First-principles data

Formula	Symmetry	Case	Functional	Remark	Result
orthorhombic-I HfO$_{2}$	-	hole transport	r2SCAN with spin–orbit coupling	-	highest power factor over relaxation time (300 K) 15 ×10¹⁰ W/(m K² s); highest power factor over relaxation time (600 K) 35 ×10¹⁰ W/(m K² s); highest power factor over relaxation time (900 K) 44 ×10¹⁰ W/(m K² s)
grossite CaAl$_{4}$O$_{7}$	-	free carriers (electrons)	HSE06 with spin–orbit coupling	-	highest power factor over relaxation time (300 K) 2.7 ×10¹⁰ W/(m K² s); highest power factor over relaxation time (600 K) 7.6 ×10¹⁰ W/(m K² s); highest power factor over relaxation time (900 K) 14 ×10¹⁰ W/(m K² s)
Sr$_{2}$NH	R$\bar{3}$m	hole transport	HSE06 with spin–orbit coupling	The holes are so heavy that they may hop rather than move in bands, which the calculation assumes	highest power factor over relaxation time (300 K) 16 ×10¹⁰ W/(m K² s); highest power factor over relaxation time (600 K) 21 ×10¹⁰ W/(m K² s); highest power factor over relaxation time (900 K) 24 ×10¹⁰ W/(m K² s)
KHCO3	P21/c	electrons	r2SCAN with spin–orbit coupling	-	highest power factor over relaxation time (300 K) 4.2 ×10¹⁰ W/(m K² s); highest power factor over relaxation time (600 K) 9.2 ×10¹⁰ W/(m K² s); highest power factor over relaxation time (900 K) 17 ×10¹⁰ W/(m K² s)
Hg$_{2}$CdS$_{3}$	Cc	hole transport	HSE06 with spin–orbit coupling	-	highest power factor over relaxation time (300 K) 14 ×10¹⁰ W/(m K² s); highest power factor over relaxation time (600 K) 39 ×10¹⁰ W/(m K² s); highest power factor over relaxation time (900 K) 64 ×10¹⁰ W/(m K² s)
LiGe$_{2}$N$_{3}$	Cmc2$_{1}$	free carriers (electrons)	r2SCAN with spin–orbit coupling	-	highest power factor over relaxation time (300 K) 2.3 ×10¹⁰ W/(m K² s); highest power factor over relaxation time (600 K) 6.3 ×10¹⁰ W/(m K² s); highest power factor over relaxation time (900 K) 11 ×10¹⁰ W/(m K² s)
antifluorite Rb2S	Fm-3m	electrons	r2SCAN with spin–orbit coupling	-	highest power factor over relaxation time (300 K) 2.5 ×10¹⁰ W/(m K² s); highest power factor over relaxation time (600 K) 6.9 ×10¹⁰ W/(m K² s); highest power factor over relaxation time (900 K) 12 ×10¹⁰ W/(m K² s)
SrTiTeO6	P312	electrons	r2SCAN with spin–orbit coupling	-	highest power factor over relaxation time (300 K) 5.3 ×10¹⁰ W/(m K² s); highest power factor over relaxation time (600 K) 14 ×10¹⁰ W/(m K² s); highest power factor over relaxation time (900 K) 20 ×10¹⁰ W/(m K² s)
AgAlSe$_{2}$	P$\bar{4}$m2	free carriers (electrons)	HSE06 with spin–orbit coupling	-	highest power factor over relaxation time (300 K) 1.7 ×10¹⁰ W/(m K² s); highest power factor over relaxation time (600 K) 4.6 ×10¹⁰ W/(m K² s); highest power factor over relaxation time (900 K) 8.1 ×10¹⁰ W/(m K² s)
Sr$_{2}$Hf$_{7}$O$_{16}$	R$\bar{3}$	free carriers (electrons)	r2SCAN with spin–orbit coupling	-	highest power factor over relaxation time (300 K) 10 ×10¹⁰ W/(m K² s); highest power factor over relaxation time (600 K) 14 ×10¹⁰ W/(m K² s); highest power factor over relaxation time (900 K) 16 ×10¹⁰ W/(m K² s)
Bi3(TeO6)(BO3)	P63	holes	r2SCAN with spin–orbit coupling	-	highest power factor over relaxation time (300 K) 9.2 ×10¹⁰ W/(m K² s); highest power factor over relaxation time (600 K) 17 ×10¹⁰ W/(m K² s); highest power factor over relaxation time (900 K) 22 ×10¹⁰ W/(m K² s)
BaMg$_{2}$Al$_{2}$N$_{4}$	Cm	hole transport	r2SCAN with spin–orbit coupling	-	highest power factor over relaxation time (with a coefficient of at least 100 microvolt per K, 300 K) 11 ×10¹⁰ W/(m K² s)
CaAl2Si2-type BaMg2As2	P-3m1	holes	HSE06 with spin–orbit coupling	-	highest power factor over relaxation time (with a coefficient of at least 100 microvolt per K, 600 K) 27 ×10¹⁰ W/(m K² s)
CaB$_{2}$S$_{3}$O$_{13}$	P2$_{1}$/m	free carriers (electrons)	HSE06 with spin–orbit coupling	-	highest power factor over relaxation time (with a coefficient of at least 100 microvolt per K, 300 K) 3.2 ×10¹⁰ W/(m K² s)
MgPSe2S	C2/m	electrons	HSE06 with spin–orbit coupling	-	highest power factor over relaxation time (300 K) 17 ×10¹⁰ W/(m K² s); highest power factor over relaxation time (600 K) 40 ×10¹⁰ W/(m K² s); highest power factor over relaxation time (900 K) 61 ×10¹⁰ W/(m K² s)
cubic BaSi$_{2}$	-	free carriers (electrons)	r2SCAN with spin–orbit coupling	The undoped crystal's own electrons and holes change the coefficient by 10 μV/K or more up to 10¹⁹ per cm³ at 300 K, up to 10²⁰ at 600 K and up to 10²¹ at 900 K, and the second set's often at heavier doping and lower temperature too. Those values, of which some even have their sign reversed, hang on the gap, and on giving electrons and holes the same relaxation time. r2SCAN usually makes a gap too narrow. HSE06 gives these bands a gap of 0.36 eV	highest power factor over relaxation time (300 K) 18 ×10¹⁰ W/(m K² s); highest power factor over relaxation time (600 K) 41 ×10¹⁰ W/(m K² s); highest power factor over relaxation time (900 K) 51 ×10¹⁰ W/(m K² s)
PtBe5	F-43m	holes	HSE06 with spin–orbit coupling	-	highest power factor over relaxation time (300 K) 23 ×10¹⁰ W/(m K² s); highest power factor over relaxation time (600 K) 62 ×10¹⁰ W/(m K² s); highest power factor over relaxation time (900 K) 95 ×10¹⁰ W/(m K² s)
GeSiSe$_{3}$	C2/m	hole transport	r2SCAN with spin–orbit coupling	The undoped crystal's own electrons and holes change the coefficient by 10 μV/K or more up to 10¹⁸ per cm³ at 900 K, and the second set's often at heavier doping and lower temperature too. Those values hang on the gap, and on giving electrons and holes the same relaxation time. r2SCAN usually makes a gap too narrow. HSE06 gives these bands a gap of 1.55 eV	highest power factor over relaxation time (300 K) 9.8 ×10¹⁰ W/(m K² s); highest power factor over relaxation time (600 K) 18 ×10¹⁰ W/(m K² s); highest power factor over relaxation time (900 K) 23 ×10¹⁰ W/(m K² s)
CaIn$_{2}$S$_{4}$	Cccm	hole transport	HSE06 with spin–orbit coupling	-	highest power factor over relaxation time (300 K) 14 ×10¹⁰ W/(m K² s); highest power factor over relaxation time (600 K) 29 ×10¹⁰ W/(m K² s); highest power factor over relaxation time (900 K) 44 ×10¹⁰ W/(m K² s)
Ag$_{2}$CdGeS$_{4}$	Pmn2$_{1}$	hole transport	HSE06 with spin–orbit coupling	-	highest power factor over relaxation time (with a coefficient of at least 100 microvolt per K, 300 K) 7.6 ×10¹⁰ W/(m K² s)
MgSb2Se4	C2/m	holes	HSE06 with spin–orbit coupling	-	highest power factor over relaxation time (300 K) 6.0 ×10¹⁰ W/(m K² s); highest power factor over relaxation time (600 K) 18 ×10¹⁰ W/(m K² s); highest power factor over relaxation time (900 K) 33 ×10¹⁰ W/(m K² s)
CaCuScTe$_{3}$	P2$_{1}$/m	free carriers (electrons)	r2SCAN with spin–orbit coupling	The undoped crystal's own electrons and holes change the coefficient by 10 μV/K or more up to 10¹⁸ per cm³ at 300 K, up to 10¹⁹ at 600 K and up to 10²⁰ at 900 K, and the second set's often at heavier doping and lower temperature too. Those values hang on the gap, and on giving electrons and holes the same relaxation time. r2SCAN usually makes a gap too narrow. HSE06 gives these bands a gap of 0.70 eV	highest power factor over relaxation time (300 K) 5.6 ×10¹⁰ W/(m K² s); highest power factor over relaxation time (600 K) 11 ×10¹⁰ W/(m K² s); highest power factor over relaxation time (900 K) 17 ×10¹⁰ W/(m K² s)
defect chalcopyrite ZnGa$_{2}$S$_{4}$	I$\bar{4}$	free carriers (electrons)	HSE06 with spin–orbit coupling	-	highest power factor over relaxation time (300 K) 2.3 ×10¹⁰ W/(m K² s); highest power factor over relaxation time (600 K) 8.9 ×10¹⁰ W/(m K² s); highest power factor over relaxation time (900 K) 21 ×10¹⁰ W/(m K² s)
YAg$_{2}$SbS$_{4}$	P2/m	free carriers (electrons)	r2SCAN with spin–orbit coupling	The undoped crystal's own electrons and holes change the coefficient by 10 μV/K or more up to 10¹⁸ per cm³ at 600 K and up to 10¹⁹ at 900 K, and the second set's often at heavier doping and lower temperature too. Those values hang on the gap, and on giving electrons and holes the same relaxation time. r2SCAN usually makes a gap too narrow. HSE06 gives these bands a gap of 0.79 eV	highest power factor over relaxation time (300 K) 14 ×10¹⁰ W/(m K² s); highest power factor over relaxation time (600 K) 45 ×10¹⁰ W/(m K² s); highest power factor over relaxation time (900 K) 78 ×10¹⁰ W/(m K² s)